Simulation summary

| crystal | theory | remark | result |
|---|---|---|---|
| germanium-arsenic-tellurium-selenium glass (20 at.% Ge, 20 at.% As, 27 at.% Te and 33 at.% Se) | r²SCAN+rVV10 | a learned potential made the glass; this method failed its lab check; its conductivities tend to be low | AF thermal conductivity at 100 K 0.125 W/(m K); AF thermal conductivity at 150 K 0.132 W/(m K); AF thermal conductivity at 200 K 0.135 W/(m K); AF thermal conductivity at 250 K 0.136 W/(m K); AF thermal conductivity at 400 K 0.137 W/(m K); AF thermal conductivity at 500 K 0.138 W/(m K) |
| amorphous La57Ta37Ba6 oxide | r²SCAN+rVV10 | a learned potential made the glass; this method failed its lab check; its conductivities tend to be low | diffuson thermal conductivity (Allen-Feldman) at 300 K 0.674 W/(m K); thermal diffusivity α at 300 K 0.311 mm²/s |
| B19.5Zn9.5Al7.4Ca6.9O56.7 glass | r²SCAN with HSE06's shift | a learned potential made the glass | calculated Tauc gap 4.912 eV; n at 633 nm 1.658 |
| amorphous Si12Ge9Te60Se19 | r²SCAN with HSE06's shift | a learned potential made the glass | n at 1550 nm 3.716 |